| Compound | Space group | measured | Functional | Result |
|---|---|---|---|---|
| RaTiF6 | F-43m | - | GGA-PBEsol | density 4.53 g cm⁻³; formation energy with respect to competing phases 65 meV per atom |
| Te2S | Cm | - | r2SCAN+rVV10 | density 5.43 g cm⁻³; cohesive energy (E_coh) 2.65 eV per atom |
| La2YRhO6 | P21/c | - | r²SCAN | density 6.75 g cm⁻³; formation energy with respect to competing phases 36 meV per atom; cohesive energy (E_coh) 6.49 eV per atom |
| Bi2NbO5 | P2/c | - | r2SCAN+rVV10 | density 8.07 g cm⁻³; formation energy with respect to competing phases 36 meV per atom; cohesive energy (E_coh) 5.28 eV per atom; DOS at E_F 0.03 per eV per atom |
| CuSn2O3 | P-1 | - | r2SCAN+rVV10 | density 7.27 g cm⁻³; formation energy with respect to competing phases 54 meV per atom; cohesive energy (E_coh) 4.68 eV per atom; DOS at E_F 0.08 per eV per atom |
| YMn2Co | Cmcm | - | r²SCAN | density 5.70 g cm⁻³; formation energy with respect to competing phases 178 meV per atom; cohesive energy (E_coh) 3.82 eV per atom; DOS at E_F 0.58 per eV per atom |
| lithium scandate | Pnma | - | r²SCAN | density 3.44 g cm⁻³; formation energy with respect to competing phases 33 meV per atom; cohesive energy (E_coh) 6.04 eV per atom |
| PdGa2Se4 | I-42d | - | r2SCAN+rVV10 | density 5.08 g cm⁻³; formation energy with respect to competing phases 150 meV per atom; cohesive energy (E_coh) 3.50 eV per atom; DOS at E_F 0.04 per eV per atom |
| Cu6ZnSn | P-6m2 | - | r²SCAN | density 9.05 g cm⁻³; formation energy with respect to competing phases 36 meV per atom; cohesive energy (E_coh) 3.51 eV per atom; DOS at E_F 0.31 per eV per atom |
| CaF2 | I41/amd | CaF2 (Fm-3m): cohesive energy 1548 kJ/mol; CaF2 (cubic, Fm-3m): density 3.18 g/cm³ (293 K) | r²SCAN | density 2.40 g cm⁻³; formation energy with respect to competing phases 115 meV per atom; cohesive energy (E_coh) 5.41 eV per atom |
| WMn6Al | Pmmm | - | r²SCAN | density 7.76 g cm⁻³; cohesive energy (E_coh) 3.86 eV per atom; DOS at E_F 0.605 per eV per atom |
| ScGe3N5 | I4/m | - | r²SCAN | density 4.57 g cm⁻³; formation energy with respect to competing phases 72 meV per atom; cohesive energy (E_coh) 4.94 eV per atom |
| Li2WTcO6 | R3 | - | r2SCAN+U | density 6.00 g cm⁻³; formation energy with respect to competing phases 85 meV per atom |
| PtAu2O5 | P21/c | - | r2SCAN+rVV10 | density 10.88 g cm⁻³; formation energy with respect to competing phases 45 meV per atom; cohesive energy (E_coh) 3.81 eV per atom |
| La2NiO5 | Pc | - | r2SCAN+U | density 6.55 g cm⁻³; formation energy with respect to competing phases 73 meV per atom; DOS at E_F 0.18 per eV per atom |
| YInW2N6 | P31m | - | r²SCAN | density 8.53 g cm⁻³; formation energy with respect to competing phases 338 meV per atom; cohesive energy (E_coh) 5.55 eV per atom; DOS at E_F 0.18 per eV per atom |